Calculations on a neutral Ge monovacancy (V$_\text{Ge}$) (4-fold site) in La$_{2}$HfRh$_{4}$Ge$_{3}$ [P$\bar{4}$m2] (30-atom cell) with r2SCAN yield a mean outward shift of the defect site's first shell of neighbours of -0.081 Å and a largest shift of a host atom of 0.095 Å.
With N12-SX, we obtain for a neutral H interstitial in CrAsSe [P213] (24-atom cell) a calculated widest gap near the Fermi level of 1.775 eV, a calculated gap between filled and empty levels of 1.775 eV, a net spin moment of the cell of 23 μB and a largest spin moment on one atom of 2.904 μB.
With r2SCAN, we obtain for the (11$\bar{2}$0) surface plane of Ga$_{5}$PAs$_{3}$Sb [R3m] (6.1 Å film) a mean distance to the nearest neighbour of 2.432 Å, a distance between the film's outermost nuclei of 4.947 Å and a shortest distance between two atoms of 2.318 Å.
With mBEEF, we obtain for the (110) surface plane of Ca$_{4}$PdAg [P4/mcc] (10.4 Å film) (remark: doubtful: it includes the strain energy of another functional's geometry) a surface energy of 0.59 J/m².
With PET-OMAD-S (machine-learned potential), we obtain for the (10$\bar{1}$1) surface plane of Ti$_{7}$Sn$_{4}$ [R$\bar{3}$m] (4.8 Å film) a surface energy of 1.58 J/m².
Calculations on the neutral Zn self-interstitial (Zn$_\text{i}$) in Zn$_{3}$S$_{2}$Se [P6$_{3}$mc] (48-atom cell) with r2SCAN yield a largest shift of a host atom of 0.312 Å.
Calculations on the (110) surface plane of TaFe [Pm$\bar{3}$m] (4.3 Å film) with PET-OMat-S (machine-learned potential) yield a surface energy of 2.19 J/m².
With HSEsol, we obtain for Ge$_{4}$Si$_{5}$C$_{3}$ [P3m1] a density of states within about 0.4 eV of the Fermi level of 0.130 states/eV per atom.
Calculations on a S substitutional on Se (S$_\text{Se}$) (next to 3 Sb) in Sn$_{2}$Sb$_{2}$Se$_{5}$ [P$\bar{3}$m1] (20% S) with r²SCAN+rVV10 yield a lattice constant a of 4.082 Å, a lattice constant c of 16.49 Å, a mean distance from the doped site to its 3 nearest neighbours of 2.692 Å and a change in volume per atom of -2.110 %.
Calculations on NiF3 [R-3] with PBEsol yield a formation energy of -1.58 eV per atom.
With LDA, we obtain for AgSn4 [P4/nbm] (remark: doubtful: it includes the strain energy of another functional's geometry) a formation energy of -0.01 eV per atom.
With HSE06, we obtain for S substituting for N (next to 2 Hf and 4 Y) in Y4HfN5 [I4/m] (1 in 15) a substitution energy of 0.81 eV.
With LDA, we obtain for neutral Cr on the Li site (Cr$_\text{Li}$) in a sheet of LiCrBr$_{4}$ (36-atom cell) a net spin moment of the cell of 23 μB and a largest spin moment on one atom of 3.606 μB.
With HSE06, we obtain for a Zr substitutional on Y (Zr$_\text{Y}$) (site 1 of 2) in Y$_{6}$PAs$_{5}$ [C2/m] (1 in 18) (remark: doubtful) a density of states within about 0.4 eV of the Fermi level of 0.108 states/eV per atom.
Calculations on the (110) surface plane of CoAg$_{3}$Zn$_{4}$ [P4/mmm] (6.0 Å film) with HSE06 yield a spin polarisation near the Fermi level of -6.71 % and a largest spin moment on one atom of 1.896 μB.
Calculations on RuRhAlSi [F$\bar{4}$3m] with HSE06 yield a density of states within about 0.4 eV of the Fermi level of 0.218 states/eV per atom.
With PBEsol, we obtain for Cd$_{5}$HgS$_{5}$Se [Pm] an electron effective mass of 0.06 electron masses.
With HSE06, we obtain for the (11$\bar{2}$0) surface plane of AcGaF$_{6}$ [R$\bar{3}$m] (3.6 Å film) a calculated smallest direct gap of 7.963 eV.
Calculations on the (10$\bar{1}$0) surface plane of Y$_{6}$AlSb$_{2}$ [P$\bar{6}$2m] (14.1 Å film) with r2SCAN yield a calculated band gap of 0.00 eV.
With rSCAN, we obtain for Ag$_{2}$CuVTe$_{4}$ [P$\bar{4}$2m] a calculated band gap of 0.59 eV.
With HSE06, we obtain for the (100) surface plane of SrTiO$_{3}$ [P2$_{1}$/m] (10.8 Å film) an electron affinity of 1.65 eV. In experiments on SrTiO3 (Pm-3m), the electron affinity is 3.9 eV.
With r2SCAN, we obtain for Te substituting for Cl (site 1 of 2) in KNa2YCl6 [R3] (1 in 18) a calculated widest gap near the Fermi level of 2.948 eV and a calculated gap between filled and empty levels of 0.761 eV.
With HSE06, we obtain for the (11$\bar{2}$0) surface plane of CoPt$_{2}$Ni$_{2}$Si$_{4}$ [P3m1] (7.8 Å film) a density of states within about 0.2 eV of the Fermi level of 0.376 states/eV per atom.
With r2SCAN, we obtain for a neutral Sn monovacancy (V$_\text{Sn}$) (4-fold site) in Au$_{4}$In$_{3}$Sn$_{2}$Sb [P3m1] (30-atom cell) a mean outward shift of the defect site's first shell of neighbours of 0.067 Å and a largest shift of a host atom of 0.219 Å.
With r²SCAN+SOC, we obtain for Sb substituting for Bi in Ga3Bi [P4mm] (1 in 8) (remark: doubtful: it includes the strain energy of another functional's geometry) a substitution energy of -0.12 eV.
Calculations on the (11-20) surface of YCuSe2 [P3m1] (8.1 Å film) with HSE06 yield a calculated band gap of 2.53 eV.
With N12, we obtain for Sr$_{4}$Mn$_{3}$ReSi$_{4}$ [I$\bar{4}$2m] (remark: doubtful: the cell and its end members may not have kept one structure) an energy of mixing from SrMnSi and SrReSi in the P4/nmm structure of -7.333 meV/atom.
Calculations on the (010) surface plane of SrZn$_{2}$Sn$_{2}$ [P2$_{1}$/m] (9.0 Å film) with r²SCAN+SOC yield a work function of 3.85 eV.
With r2SCAN, we obtain for the (100) surface plane of In$_{4}$GeS$_{3}$ [I4/mmm] (8.4 Å film) a work function of 4.15 eV.
With HSE06, we obtain for the (110) surface plane of MnIr$_{2}$Al$_{3}$ [P4/mmm] (8.3 Å film) a work function of 4.86 eV.
Calculations on Ti2PtSi2 [P4/mbm] with HSE12s yield a volume of 14.4 Å³ per atom.
Calculations on B substituting for S (site 3 of 3) in Pt2S3 [C2/m] (1 in 18) with rVV10 yield a substitution energy of 1.15 eV.